PdNi2 (10-10) (space group P-3m1), 6.9 Å film by EAM (force field) → surface energy 1.7 J/m2
Mo6C5 (110) (space group C2/m), 13.3 Å film by DFT-r2SCAN (remark: doubtful: it includes the strain energy of another functional's geometry) → surface energy 1.9 J/m2
W (space group Im-3m), (111) surface, 3.6 Å film by EAM (force field) → surface energy 2.9 J/m2 [experiment: W (Im-3m): mean surface energy = 2.9 J/m² (crystal-vapour)]
Sn2PbSeTe2 (space group P3m1), (11-20) surface, 4.4 Å film by PET-OMat-S (machine-learned potential) → surface energy 0.1 J/m2
CsBiF6 (11-20) (space group R-3), 8.2 Å film by PBE+D3(BJ) (remark: doubtful: it includes the strain energy of another functional's geometry) → surface energy 0.2 J/m2
PtNiAl2 (space group P21), (100) surface, 14.2 Å film by DFT-PBE (remark: doubtful: it includes the strain energy of another functional's geometry) → surface energy 1.5 J/m2
KLaC2O6 (space group Cm), (010) surface, 5.2 Å film by PBE+D4 (remark: doubtful: it includes the strain energy of another functional's geometry) → surface energy 0.5 J/m2
Sr3GaN3 (0001) (space group P63/m), 10.7 Å film by DFT-PBEsol → surface energy 0.6 J/m2
CdMn3Te4 (10-10) (space group P-3m1), 11.0 Å film by RPBE (remark: not the ground state; doubtful: it includes the strain energy of another functional's geometry) → surface energy 0.3 J/m2
TiSiC2 (11-20) (space group P3m1), 4.8 Å film by DFT-PBE → surface energy 2.1 J/m2
FeSi-type RuSi (space group P213), (001) surface, 9.5 Å film by DFT-r2SCAN (remark: doubtful: it includes the strain energy of another functional's geometry) → surface energy 2.3 J/m2
ordered Hf0.5Zr0.5O2 (100) (space group Cmmm), 3.4 Å film by DFT-PBEsol → surface energy 2.1 J/m2